Computed values

ordered TiGa0.5Al0.5 in Cmmm, #65, uniaxial strain ε = +0.75% along [010] by PBE (remark: without LO-TO splitting) => highest-frequency Γ mode without LO–TO splitting 327 cm-1
TiTaCN in P4/mmm, #123 by PBEsol => formation energy -1.2 eV atom⁻¹
Hg2Zn4Se3Te3 in P3m1, #156 by PBEsol (remark: doubtful) => elastic stiffness c44 16.80 GPa, ν_VRH 0.344, polycrystalline P-wave velocity 3.393 km s⁻¹, isotropic aggregate VS 1.655 km s⁻¹, ΘD (elastic) 184.2 K
MnNiP2S6 in C2, #5 by rev-vdW-DF2 => volume per atom 19 Å³ per atom
Cr2Ti2C3Si in P3m1 by LDA => formation energy -0.4 eV atom⁻¹
Zn2SnGeN4 in Pc, +1.5% uniaxial strain along [001] by PET-MAD-S 1.6 (machine-learned potential) => strain energy 1.868 meV/atom, σ_uniaxial (tensile > 0) 3.306 GPa
HfS2 (hafnium disulfide), nanosheet, in-plane εxx = εyy = +1.5% by HSE06 => electron affinity 4.8 eV
CdH2O2 in P-3m1, #164 by LDA => electron effective mass 0.30 m0